DFT results

CuIn<sub>2</sub>Se<sub>4</sub> (I-4, no. 82) / r²SCAN+rVV10 (remark: metallic, and in good metals electrons carry most of the heat) / bulk-to-shear modulus ratio: 2.81 / longitudinal sound velocity: 3.19 km s⁻¹ / sound velocity v<sub>T</sub> (shear mode): 1.57 km s⁻¹ / average sound velocity: 1.76 km s⁻¹ / Debye temperature: 178 K / glass limit of κ<sub>lat</sub>: 0.40 W/m-K